First-principles data

When an ordered alloy with Sc substituting for 1 of 2 Al atoms in aluminum nitride (AlN) in P63mc, hexagonal (wurtzite structure, neutral AlScN2 cell of symmetry P3m1, Sc fills whole (0001) planes, in tension along [0001], other stresses relaxed) is calculated with r2SCAN, the energy relative to the unstrained structure at 15% tensile strain is 150.1 meV per atom, the energy relative to the unstrained structure at 17.5% tensile strain is 202.3 meV per atom, the energy relative to the unstrained structure at 20% tensile strain is 257.2 meV per atom and the energy relative to the unstrained structure at 22.5% tensile strain is 311.8 meV per atom.
When an ordered alloy with Sn substituting for 1 of 32 Si atoms in silicon (Si) in Fd-3m, cubic (neutral Si31Sn cell of symmetry I-43m, in shear on (111) along [11-2], other stresses relaxed) is calculated with r2SCAN, the energy increase ΔE relative to the unsheared crystal at 1.4% shear strain is 0.7 meV per atom, the energy increase ΔE relative to the unsheared crystal at 3.5% shear strain is 4.5 meV per atom, the energy increase ΔE relative to the unsheared crystal at 7% shear strain is 17.3 meV per atom, the energy increase ΔE relative to the unsheared crystal at 10.5% shear strain is 37.6 meV per atom, the energy increase ΔE relative to the unsheared crystal at 14% shear strain is 63.9 meV per atom and the energy increase ΔE relative to the unsheared crystal at 17.5% shear strain is 95.1 meV per atom.